* gaseous Ti(NEt2)4, name: tetrakis(diethylamido)titanium: ωB97X-D3(BJ) Hirshfeld charge on the Ti atom 0.48 e, least positive Hirshfeld charge on one diethylamido ligand -0.13 e, most positive Hirshfeld charge on one diethylamido ligand -0.11 e